[MACE-MPA-0 (machine-learned potential)] BaSrHfTiO₆ (P4₂/mmc, #131): atomic volume = 14 Å^3/atom
[rVV10] Fe₂AsI, two-dimensional (2D) nanosheet, +1% uniaxial strain in its plane, at right angles to a shortest lattice vector: N(E) within ~0.2 eV of E_F = 0.670 states/eV per atom, spin polarization near E_F = 2.43 %, largest local magnetic moment (spin contribution) = 2.447 μB